First-principles data

Al1 Cr1 Fe1 V1 (F-43m) was studied in r2SCAN meta-GGA, where its bulk modulus equals 162 GPa.

Within r2SCAN meta-GGA, Ba1 Hf1 O6 Sr1 Zr1 (P21) is found to have an average QTAIM atomic volume of Ba of 22.1 Å3, an average QTAIM atomic volume of Sr of 16.8 Å3, an average QTAIM atomic volume of Hf of 9.8 Å3, an average QTAIM atomic volume of Zr of 9.9 Å3 and an average QTAIM atomic volume of O of 14.0 Å3.

VCr2Ge (P42/mmc) was studied in r2SCAN meta-GGA, where its ΔEf equals -0.13 eV/atom.

Within r2SCAN meta-GGA, Hf1 La2 N4 Np1 (P2/m) is found to have a minimum Hf–N interatomic distance of 2.25 angstrom, a minimum Np–N interatomic distance of 2.38 angstrom and a minimum La–N interatomic distance of 2.60 angstrom.